DFT results

At the r2SCAN+rVV10 shifted to the HSE06 gap level, Tl3VS4 (space group I-43m, No. 217) shows a direct optical absorption coefficient α at λ = 589 nm of 0.00 per μm and an ideal solar conversion efficiency of a 0.5 micron thick PV cell without phonon-assisted absorption of 8.2 %.

At the r2SCAN+U shifted to the HSE06 gap level, quadruple perovskite CaCu3Mn4O12 shows a direct optical absorption coefficient α at λ = 589 nm of 0.10 per μm and an ideal solar conversion efficiency of a 0.5 micron thick PV cell without phonon-assisted absorption of 9.8 %.

At the r2SCAN+rVV10 shifted to the HSE06 gap level, Cs2TcBr6 (space group Fm-3m, No. 225) shows a direct optical absorption coefficient α at λ = 589 nm of 0.00 per μm and an ideal solar conversion efficiency of a 0.5 micron thick PV cell without phonon-assisted absorption of 5.0 %.

At the r2SCAN+U shifted to the HSE06 gap level, Cd2Fe2O7 (space group Fd-3m, No. 227) shows a direct optical absorption coefficient α at λ = 589 nm of 23 per μm and an ideal solar conversion efficiency of a 0.5 micron thick PV cell without phonon-assisted absorption of 28.0 %.

At the r2SCAN+U shifted to the HSE06 gap level, MnIn2O4 (space group Fd-3m, No. 227) shows a direct optical absorption coefficient α at λ = 589 nm of 0.00 per μm and an ideal solar conversion efficiency of a 0.5 micron thick PV cell without phonon-assisted absorption of 13.3 %.

According to r2SCAN shifted to the HSE06 gap with spin–orbit coupling, CsK2Bi (space group Fm-3m) has a direct optical absorption coefficient α at λ = 589 nm of 24 per μm and an ideal solar conversion efficiency of a 0.5 micron thick PV cell without phonon-assisted absorption of 19.3 %.

According to r2SCAN shifted to the HSE06 gap, YIrZn4 (space group F-43m, No. 216) has a direct optical absorption coefficient α at λ = 589 nm of 42 per μm and an ideal solar conversion efficiency of a 0.5 micron thick PV cell without phonon-assisted absorption of 23.8 %.

According to r2SCAN shifted to the HSE06 gap, PuCoSb (space group F-43m, No. 216) has a direct optical absorption coefficient α at λ = 589 nm of 56 per μm and an ideal solar conversion efficiency of a 0.5 micron thick PV cell without phonon-assisted absorption of 14.7 %.

According to r2SCAN+U shifted to the HSE06 gap, Cs2KUBr6 (space group Fm-3m, No. 225) has a direct optical absorption coefficient α at λ = 589 nm of 0.00 per μm and an ideal solar conversion efficiency of a 0.5 micron thick PV cell without phonon-assisted absorption of 4.4 %.

At the r2SCAN shifted to the HSE06 gap level, Y2Ru2O7 (space group Fd-3m) shows a direct optical absorption coefficient α at λ = 589 nm of 10 per μm and an ideal solar conversion efficiency of a 0.5 micron thick PV cell without phonon-assisted absorption of 21.3 %.

At the r2SCAN+rVV10 shifted to the HSE06 gap level, BaAgP (space group P213, No. 198) shows a direct optical absorption coefficient α at λ = 589 nm of 30 per μm and an ideal solar conversion efficiency of a 0.5 micron thick PV cell without phonon-assisted absorption of 22.3 %.

According to r2SCAN shifted to the HSE06 gap, Zn3P2 (space group Ia-3, No. 206) has a direct optical absorption coefficient α at λ = 589 nm of 2.2 per μm and an ideal solar conversion efficiency of a 0.5 micron thick PV cell without phonon-assisted absorption of 10.3 %.

According to r2SCAN shifted to the HSE06 gap, Er3Au3Sb4 (space group I-43d, No. 220) has a direct optical absorption coefficient α at λ = 589 nm of 74 per μm and an ideal solar conversion efficiency of a 0.5 micron thick PV cell without phonon-assisted absorption of 23.2 %.

According to r2SCAN shifted to the HSE06 gap, ordered In0.25Al0.75As (space group P-43m, No. 215) has a direct optical absorption coefficient α at λ = 589 nm of 0.00 per μm and an ideal solar conversion efficiency of a 0.5 micron thick PV cell without phonon-assisted absorption of 18.0 %.

At the r2SCAN shifted to the HSE06 gap level, LiTaIrGa (space group F-43m, No. 216) shows a direct optical absorption coefficient α at λ = 589 nm of 2.0 per μm and an ideal solar conversion efficiency of a 0.5 micron thick PV cell without phonon-assisted absorption of 13.0 %.

According to r2SCAN shifted to the HSE06 gap, LiMgHgBi (space group F-43m, No. 216) (remark: The value of refractive_index_at_long_wavelengths lies beyond what a crystal can have, so it's doubtful) has a direct optical absorption coefficient α at λ = 589 nm of 93 per μm and an ideal solar conversion efficiency of a 0.5 micron thick PV cell without phonon-assisted absorption of 0.4 %.

At the r2SCAN shifted to the HSE06 gap level, GaTi4Se4S4 (space group F-43m, No. 216) shows a direct optical absorption coefficient α at λ = 589 nm of 2.1 per μm and an ideal solar conversion efficiency of a 0.5 micron thick PV cell without phonon-assisted absorption of 21.5 %.

At the r2SCAN+U shifted to the HSE06 gap level, pyrochlore Lu2V2O7 shows a direct optical absorption coefficient α at λ = 589 nm of 0.00 per μm and an ideal solar conversion efficiency of a 0.5 micron thick PV cell without phonon-assisted absorption of 6.5 %.

At the r2SCAN+rVV10 shifted to the HSE06 gap level, BaPo (space group Fm-3m) shows a direct optical absorption coefficient α at λ = 589 nm of 0.00 per μm and an ideal solar conversion efficiency of a 0.5 micron thick PV cell without phonon-assisted absorption of 9.1 %.

At the r2SCAN+U shifted to the HSE06 gap level, BaSrNbWO6 (space group F-43m, No. 216) shows a direct optical absorption coefficient α at λ = 589 nm of 44 per μm and an ideal solar conversion efficiency of a 0.5 micron thick PV cell without phonon-assisted absorption of 0.8 %.

According to r2SCAN+rVV10 shifted to the HSE06 gap, Y2GeSe4 (space group Fd-3m, No. 227) has a direct optical absorption coefficient α at λ = 589 nm of 31 per μm and an ideal solar conversion efficiency of a 0.5 micron thick PV cell without phonon-assisted absorption of 29.7 %.

At the r2SCAN shifted to the HSE06 gap level, half-Heusler LiInSi shows a direct optical absorption coefficient α at λ = 589 nm of 36 per μm and an ideal solar conversion efficiency of a 0.5 micron thick PV cell without phonon-assisted absorption of 8.8 %.

According to r2SCAN+U shifted to the HSE06 gap, Ba2PaWO6 (space group Fm-3m, No. 225) has a direct optical absorption coefficient α at λ = 589 nm of 0.022 per μm and an ideal solar conversion efficiency of a 0.5 micron thick PV cell without phonon-assisted absorption of 10.6 %.

According to r2SCAN shifted to the HSE06 gap, Ca2MnH6 (space group Fm-3m, No. 225) has a direct optical absorption coefficient α at λ = 589 nm of 0.00 per μm and an ideal solar conversion efficiency of a 0.5 micron thick PV cell without phonon-assisted absorption of 3.0 %.

At the r2SCAN shifted to the HSE06 gap level, LiInRh4O8 (space group F-43m) shows a direct optical absorption coefficient α at λ = 589 nm of 0.00 per μm and an ideal solar conversion efficiency of a 0.5 micron thick PV cell without phonon-assisted absorption of 13.8 %.

According to r2SCAN shifted to the HSE06 gap, Na10SrSn12 (space group I-43m, No. 217) has a direct optical absorption coefficient α at λ = 589 nm of 44 per μm and an ideal solar conversion efficiency of a 0.5 micron thick PV cell without phonon-assisted absorption of 30.5 %.

According to r2SCAN shifted to the HSE06 gap, Sr2NH (space group Fd-3m, No. 227) has a direct optical absorption coefficient α at λ = 589 nm of 0.00 per μm and an ideal solar conversion efficiency of a 0.5 micron thick PV cell without phonon-assisted absorption of 9.7 %.

According to r2SCAN shifted to the HSE06 gap, VIrCuGa (space group F-43m) has a direct optical absorption coefficient α at λ = 589 nm of 80 per μm and an ideal solar conversion efficiency of a 0.5 micron thick PV cell without phonon-assisted absorption of 21.4 %.

According to r2SCAN+rVV10 shifted to the HSE06 gap, RaHfS3 (space group Pm-3m, No. 221) has a direct optical absorption coefficient α at λ = 589 nm of 5.1 per μm and an ideal solar conversion efficiency of a 0.5 micron thick PV cell without phonon-assisted absorption of 19.2 %.

At the r2SCAN shifted to the HSE06 gap level, CoAsTe (space group P213) shows a direct optical absorption coefficient α at λ = 589 nm of 45 per μm and an ideal solar conversion efficiency of a 0.5 micron thick PV cell without phonon-assisted absorption of 27.2 %.

According to r2SCAN shifted to the HSE06 gap, HfS2 (space group Fd-3m) has a direct optical absorption coefficient α at λ = 589 nm of 2.0 per μm and an ideal solar conversion efficiency of a 0.5 micron thick PV cell without phonon-assisted absorption of 24.9 %.

According to r2SCAN+rVV10 shifted to the HSE06 gap, ordered Mg0.25Cd0.75Se (space group P-43m, No. 215) has a direct optical absorption coefficient α at λ = 589 nm of 2.0 per μm and an ideal solar conversion efficiency of a 0.5 micron thick PV cell without phonon-assisted absorption of 21.0 %.